Calculated properties

| Crystal | Symmetry | Case | Functional | Remark | Result |
|---|---|---|---|---|---|
| zincblende Si0.5Ge0.5 | - | rhenium dopant on a silicon site, an ordered alloy, charge +1, spin 1, about Td symmetry, nucleus: Ge with 3 Si at 2.41 Å and 1 Re at 2.46 Å, 2.46 Å from the atom with the most spin, mean of 4 alike | PBEsol on HSE06 geometries | another electronic state than HSE06's; not a gapped ground state in this method; the isotropic part lacks core polarization | isotropic ⁷³Ge hyperfine coupling a 5.12 MHz; axial ⁷³Ge hyperfine coupling b (A∥ = a + 2b) 0.32 MHz |
| amorphous In-Ga oxide (In:Ga = 2:1) | - | In atom (bonded to 6 O at 2.02 to 2.27 Å), defect-free, quenched sample 6 | HSE06 on r2SCAN geometries | such values missed their lab check, which had only other elements; a learned potential made the glass | quadrupole coupling C_Q of ¹¹⁵In -220 MHz |
| MgO | Fm-3m | Pd on Mg's site, net spin 1 μB at charge -1 and 0 μB at charge -2 | HISS | such values missed their lab check | emission width at 0 K (hole capture at charge -2) 0.64 eV |
| SiH3(NMe2) adsorbed on bare IrO2(110) | - | coverage 0.83 per nm², reacted: split into SiC2H7N (on Ir and O), H (on O) and H (on Ir), 2 Si-H bonds opened | rev-vdW-DF2 | the same calculation in r2SCAN+rVV10 missed its lab check; the thin slab distorts; other products may be lower | reactive adsorption energy from the gas (negative if exothermic) -5.70 eV |